Simulation summary

| compound | space group | case | theory | remark | result |
|---|---|---|---|---|---|
| Al2CuPd2Y3Mg (010) surface | Amm2 | 6.2 Å film | r2SCAN+rVV10 | - | work function 2.94 eV |
| CoMnBaP2 | I-4m2 | - | PET-OMat-S (machine-learned potential) | - | shear modulus (Hill average) 49.04 GPa; Young's modulus (Hill average) 122.0 GPa; elastic constant C11 160.1 GPa; elastic constant C12 46.55 GPa; elastic constant C13 46.34 GPa; elastic constant C33 120.8 GPa |
| SnPdSe2 (11-20) surface | R-3m | 5.9 Å film | GGA-PBEsol | - | work function 4.64 eV |
| GaTi2 (001) surface | Cmcm | 6.8 Å film | DFT-LDA | - | work function 4.39 eV |
| MgBeZn2O4 | I-42m | (100) surface, 4.4 Å film | HSE | - | calculated smallest direct gap 1.567 eV |
| AgY5 (110) surface | P4/mmm | 7.5 Å film | r2SCAN+D3(BJ)+SOC | - | work function 2.87 eV |
| VNb2Si2 | P4/mbm | - | PET-OMat-S (machine-learned potential) | without LO-TO splitting | top optical phonon 478 cm⁻¹ |
| CoNi3 | P4/mmm | (110) surface, 5.2 Å film | PBEsol+DMFT | - | largest lasting moment of a d shell in the paramagnet 1.699 μB; largest instantaneous moment of a d shell 1.894 μB |
| Cu3Ni2Co3 | R3m | - | r²SCAN | - | lattice constant a 2.477 Å; lattice constant c 49.44 Å |
| Pd3Ca2 (100) surface | P4/mbm | 14.0 Å film | HSE | doubtful: it includes the strain energy of another functional's geometry | surface energy 0.79 J/m² |
| KHBr2 (11-20) surface | P6_3/mmc | 10.2 Å film | r²SCAN | - | surface energy 0.12 J/m² |
| CaBaB4F16 | C2/m | - | HSE | doubtful | hole mass (harmonic mean over directions) 4.445 m_e |